Computed values

| formula | space group | method | MLIP atomic volume at 300 K with phonon contributions [Å³/atom] |
|---|---|---|---|
| Cu3S4Si | I-42m | a learned potential, at 300 K with vibrations, on a structure that the potential relaxed and DFT didn't | 17.61 |